Simulation summary

At the HSE level, C10H24Br2GeP2 (C2/c) shows a computed band gap of 4.57 eV. According to HSE, SiTe (P-3m1) has a computed band gap of 0.00 eV. When SiTe (amorphous) is measured, the optical gap is 1.24 eV (mobility edge to mobility edge transition, pump-probe reflectivity). At the r2SCAN+U level, monoclinic WTaCa2O6 (No. 14) shows a computed band gap of 2.36 eV. At the HSE level, CsVCl3 (P63/mmc) shows a computed band gap of 4.36 eV. At the HSE level, tetragonal MgCa2AsN (No. 123) shows a computed band gap of 0.06 eV. At the r²SCAN level, monoclinic Y2SrSi3O10 (No. 11) shows a computed band gap of 5.40 eV. At the HSE level, trigonal Hf2CeBa3O9 (No. 164) shows a computed band gap of 4.30 eV. According to HSE, tetragonal NiZnGeO4 (No. 91) has a computed band gap of 3.65 eV. At the r2SCAN+rVV10 level, tetragonal InP (No. 136) shows a computed band gap of 1.20 eV. In the lab, InP (zinc blende, F-43m) shows a band gap of 1.34 eV (300 K). At the HSE level, monoclinic C6H6IKO4S (No. 14) shows a computed band gap of 4.67 eV. According to HSE, monoclinic Mo3ZrCs2O12 (No. 15) has a computed band gap of 5.12 eV. At the r²SCAN level, TbVB4 (Pbam) (remark: 4f levels left out) shows a computed band gap of 0.00 eV.